When ordered Ba₀.₂₅Sr₀.₇₅ClI (No. 107) (at the lattice parameters of BaSr₃Cl₄Br₄) is calculated with DD-r2SCANH, the theoretical Eg^dir is 4.614 eV.
When LiScTe₂ (No. 164) is calculated with rSCAN, the theoretical Eg^dir is 1.512 eV.
We ran r2SCAN meta-GGA on ZrTi2HfO8 (Cmmm) and found that its theoretical Eg^dir is 2.643 eV.
When K₃GeSe₃ (No. 12) ((010) biaxial strain, ε = -1.2%) is calculated with DFT-LDA, the theoretical Eg^dir is 2.038 eV.